Calculated properties

Calculations on the reaction Sc(MeCp)2* + H* → Sc(MeCp)* + MeCpH* on Al/Sc-terminated Al3Sc(111) (MeCpH: 1-methylcyclopentadiene) with optB88-vdW//rev-vdW-DF2 (remark: the same calculation in rev-vdW-DF2 missed its lab check; the surface itself rearranges; only an estimate, as no saddle converged) yield an activation energy relative to the separately adsorbed reactants of 1.52 eV.
With r²SCAN, we obtain for antipolar orthorhombic Pbca ZrO2 with a scandium cation fraction of 6.25% and a compensating oxygen-vacancy concentration of 1.56% of O sites (ε_xx = ε_yy = +1% referred to the polar phase's (001) plane, this phase's own lowest-energy orientation, one SQS realization, Zr30Sc2O63) (remark: not checked against measurements) an energy difference from the polar Pca2_1 film, E − E_film(Pca2_1) of -9.2 meV per formula unit.
With HISS, we obtain for Os substituting for Ga in α-gallium mononitride (spin magnetic moments of 1 and 0 μB in charge states +2 and +1, respectively) (remark: such values missed their lab check) a Franck–Condon relaxation energy in charge state +2 after a vertical transition from charge state +1 of 0.57 eV, a Huang-Rhys parameter for charge state +2, from the relaxed geometry of charge state +1 of 11, an effective phonon energy ħΩ in charge state +2, along the +2/+1 configuration coordinate of 43 meV, a Franck–Condon relaxation energy in charge state +1 after a vertical transition from charge state +2 of 0.59 eV, a Huang-Rhys parameter for charge state +1, from the relaxed geometry of charge state +2 of 12 and an effective phonon energy ħΩ in charge state +1, along the +2/+1 configuration coordinate of 44 meV.
With r²SCAN, we obtain for an O atom (bonded to 2 In and 2 Ga; 3.50 Å from the defect) at interstitial H (charge -1; as a hydroxyl; nearest metals Ga at 2.5 Å, Ga at 2.6 Å, Ga at 2.6 Å, In at 2.9 Å and In at 2.9 Å) in amorphous mixed oxide of indium, gallium and zinc in the atomic proportions 2:3:1 (remark: such values missed their lab check; a learned potential made the glass; it may ionize in a larger cell; metals trap two of the electrons, and in HSE06 such forms are almost never as stable as charge +1) a ¹⁷O quadrupole coupling constant (C_Q) of -2.66 MHz and an electric-field-gradient (EFG) asymmetry η of 0.61.
With r²SCAN, we obtain for an In atom (bonded to 5 O; 3.70 Å from the defect) at an O vacancy holding one H (charge +1; as H on metal; the missing O was bonded to 3 In and 1 Zn; nearest metals Zn at 1.9 Å, In at 2.1 Å, In at 2.2 Å, In at 2.4 Å and In at 3.6 Å) in amorphous mixed oxide of indium, gallium and zinc in the atomic proportions 4:1:1 (remark: not checked against measurements; a learned potential made the glass; without the cell's charged background, about 0.2 eV higher per unit of positive charge; with the core hole its sign may differ) an initial-state In 1s binding energy relative to the average for indium in the defect-free film of -0.30 eV and an initial-state ΔBE(In 1s) vs. the same atom without the defect of 0.10 eV.
Calculations on the reaction H2* → 2 H* on Si-terminated tetragonal MoSi2(112) precovered with 12.1 Si per nm² (slab area 1.24 × 10⁻¹⁴ cm² per cell) with rev-vdW-DF2 (remark: not checked against measurements; the surface itself rearranges; the layer rearranges into a lower form than its reference) yield a reaction energy with each species adsorbed separately of -1.09 eV.
With r2SCAN with a full core hole, we obtain for an O atom (neighbours Ga at 1.85 Å (which has 4 O), Ga at 1.85 Å (4 O), Zn at 1.89 Å (3 O); 2.84 Å from the defect) at an O vacancy (charge 0; the missing O was bonded to 2 Ga and 1 Zn; nearest metals Ga at 1.5 Å, Ga at 1.8 Å, Zn at 2.7 Å, Ga at 3.4 Å and Zn at 3.5 Å) in amorphous mixed oxide of indium, gallium and zinc in the atomic proportions 1:3:2 (1 eV smearing, energy calibration from the experimental ZnO peak position) (remark: not checked against measurements; a learned potential made the glass) an O K-edge XANES peak height (absolute cross section, peak 1 of 2) of 1.41 Mb and a X-ray absorption cross-section σ at the 2nd of 2 O K-edge peaks of 0.36 Mb.
Calculations on an ordered monolayer of the phosphonic acid C11H25O4P (R-PO(OH)2 → RPO3H* + H*, R = 11-hydroxyundecyl, H* on a surface anion) on alpha-phase Al2O3 with a clean exposed (0001) plane with rev-vdW-DF2 (remark: not checked against measurements; a small difference, which magnifies errors; at one density or more, protons moved, so the layer isn't quite the equation's product; at one density or more, includes a rearrangement of the surface) yield a grafting energy per additional molecule between grafting densities of 2.56 and 3.41 nm⁻² (negative = favourable) of -2.4 eV and a grafting energy per additional molecule between grafting densities of 3.41 and 5.11 nm⁻² (negative = favourable) of -3.9 eV.
With PBEsol, we obtain for CaNi2Ge2 in No. 139 (r²SCAN geometry) an a-axis ρ₀λ figure of merit in the constant-mean-free-path approximation of 9.05 ×10⁻¹⁶ Ω m², a product of bulk resistivity and electron mean free path for current along c, with constant mean free path of 11.3 ×10⁻¹⁶ Ω m² and a ρλ (constant λ, from direction-averaged σ) of 9.70 ×10⁻¹⁶ Ω m².
Calculations on surface decomposition of TaCl4* to TaCl3* + Cl* on the Si termination of TaSi2(10-12) with r2SCAN+rVV10//rev-vdW-DF2 (remark: the same calculation in rev-vdW-DF2 missed its lab check) yield an E_a from the adsorbed reactant of 0.01 eV.
With RPBE, we obtain for an As dangling bond (back-bonds to one As, one Ga and one In) near Al2O3 on In0.5Ga0.5As(001) with an As-terminated surface (1.3 Å into the In0.5Ga0.5As from interface 1, the upper As-terminated (001) face of In0.5Ga0.5As against Al2O3, total charge 0, reaction: As-H + H2O → As-OH + H2) (remark: one path at one site in one model; an end point may not be fully relaxed; more than one step, with one saddle converged; not checked against measurements) a forward energy barrier of 1.38 eV.
With r2SCAN+rVV10, we obtain for P21/c Hf0.25Zr0.75O2 (stress-free, Zr24Hf8O64 SQS supercell, one configuration) a one third of the trace of the static dielectric tensor at fixed strain of 19.1, a minimum principal value of the static relative permittivity tensor at fixed strain of 15.6, an intermediate principal value of the clamped static dielectric tensor of 20.0 and a greatest principal value of the static relative permittivity tensor at zero strain change of 21.8.
Calculations on the reaction Ti(CH3CH(CH3)O)2* → Ti(CH3CH(CH3)O)* + CH3CH(CH3)O* on Al-terminated Al3Ti(110) with harmonic transition-state theory on rev-vdW-DF2 (remark: this method missed its lab check on barriers; the program warned about an electronic state) yield a log10 of the forward rate constant in s⁻¹ at 200 °C of 0.9, a log10 of the forward rate constant in s⁻¹ at 300 °C of 3.0, a log10 of the forward rate constant in s⁻¹ at 400 °C of 4.4 and a log10 of the reverse rate coefficient in s⁻¹ per surface site at 300 °C, for unit coverages of the reacting species of 9.3.
With CCSD(T)//ωB97X-D3(BJ), we obtain for the gas-phase dissociative ionization e⁻ + SiH(NMe2)2 → SiH(NMe2)⁺ + NMe2 + 2 e⁻ (remark: not checked against measurements) a thermochemical reaction threshold ΔE(0 K) of 10.27 eV.
Calculations on MoI2(a) → MoI(a) + I(a) on the Mo(110) surface with a preadsorbed oxygen density of 6.2 atoms/nm² (slab area 1.12 × 10⁻¹⁴ cm² per cell) with harmonic transition-state theory on r2SCAN+rVV10//rev-vdW-DF2 (remark: the same calculation in rev-vdW-DF2 missed its lab check on clean surfaces' barriers; the layer rearranges into a higher form than its reference, and a lower one may exist) yield a log10 of the forward rate constant in s⁻¹ at 200 °C of 7.3, a log10 of the forward rate constant in s⁻¹ at 300 °C of 8.2, a log10 of the forward rate constant in s⁻¹ at 400 °C of 8.9 and a log10 of the reverse rate coefficient in s⁻¹ per surface site at 300 °C, for unit coverages of the reacting species of 11.5.
With PBEsol (partly with r2SCAN force constants) + T-matrix and Boltzmann transport, we obtain for In on Si's site in 4H-SiC in P63mc (4H polytype, hexagonal (h) Si site, charge -1, no free-carrier scattering, averaged over directions) (remark: the same calculation in r2SCAN missed its lab check on dopants that give free carriers; the defect's scattering is probably a little low; from a small supercell, whose images affect the defect strongly) a lattice thermal conductivity κ_L (300 K, 1e17 defects/cm³) of 419 W m-1 K-1, a lattice component of the thermal conductivity at 300 K with 1 × 10¹⁸ defects per cm³ of 382 W m-1 K-1, a lattice thermal conductivity κ_l (300 K, 1e19 defects/cm³) of 292 W m-1 K-1 and a lattice heat conductivity for 1 × 10²⁰ defects per cubic centimetre at 300 K of 157 W m-1 K-1.
Calculations on the reaction Ga(acnac)* + F* + Hacnac(g) → Ga(acnac)2* + HF(g) (acnac = 4-iminopent-2-en-2-olate) at a top Ga atom (originally bonded to 3 F and 2 O) on fluorinated β-Ga2O3(010), with 11.6 F per nm² (1.37 nm² cell) with ωB97M-V//r2SCAN+rVV10 (remark: not checked against measurements; a state may be metastable; the surface is metastable, as it has a lower form) yield a ΔE_uptake of the ligand of -0.48 eV.
With r2SCAN on HSE06 geometries, we obtain for a pair made of C substituting for Si and P substituting for Si in alpha-quartz silicon(IV) oxide (charge 0, spin 1/2, about C1 symmetry, nucleus: O with 1 C at 1.35 Å and 1 Si at 1.62 Å, 1.35 Å from the atom with the most spin) (remark: this charge is never the stable one) a nuclear quadrupole coupling constant of ¹⁷O of -9.30 MHz and a local spin population from Voronoi analysis of 0.085 electrons.
With PBE0-D3(BJ)/SMD//B3LYP-D4 with no outer waters, we obtain for the aqueous conversion of [Sn(C3H4N2)(OH)(H2O)]⁺ (distorted trigonal pyramidal, singlet, ligand bound by 1 ring N, protonated at ring N) to [Sn(C3H4N2)(OH)(H2O)2]⁺ (seesaw, singlet, ligand bound by 1 ring N, protonated at ring N) (balanced by liquid water; ligand, in any protonation state: imidazole) (remark: not checked against measurements) a Gibbs energy change under standard-state conditions at 25 °C of 2.7 kJ/mol.
With optB88-vdW//rev-vdW-DF2, we obtain for the reaction Ru(Me-amd)(CO)* → Ru(CO)* + Me-amd* on Al-terminated RuAl(100) (Me-amd: N,N'-dimethylacetamidinate) (remark: the same calculation in rev-vdW-DF2 missed its lab check) an E_a from the adsorbed reactant of 0.72 eV.
With DD-r2SCAN, we obtain for Mg substituting for Hf in ordered Hf0.5Zr0.5O2 in No. 7 (ordered alloy, ground-state structure in each charge state) (remark: not checked against measurements) a relaxation volume of the defect with charge -1, electron chemical potential at the VBM of 1.3 Å3 and a relaxation volume in charge state -1 with the Fermi level at the conduction band minimum of -0.9 Å3.
Calculations on the gas-phase dissociation Ru(allyl)Br⁻ → Ru(allyl)⁻ + Br with ωB97M-V//ωB97X-D3(BJ) (remark: not checked against measurements; a ground state's spin is unsure; spin-contaminated; lacks the spin-orbit correction) yield a dissociation energy D_0 of 5.14 eV.
Calculations on the Al self-interstitial atom diffusing along the Σ5 (210) symmetric [001] tilt grain boundary in NiAl with the CsCl structure with RPBE (remark: not checked against measurements; a path might leave an antisite behind; may depend on the cell's width) yield a migration activation energy E_a,m parallel to [1-20] of 1.62 eV.
With r2SCAN+rVV10, we obtain for Al,Si-codoped t-Hf0.5Zr0.5O2 (P42/nmc) with 12.5% Al and 6.25% Si on the cation sublattice and 3.12% of O sites vacant for charge compensation (stress-free, Hf13Zr13Al4Si2O62 SQS supercell, one configuration) (remark: not checked against measurements; the tetragonal cell is distorted, and is tetragonal only on average) a theoretical E_gap (counting any defect levels) of 4.52 eV.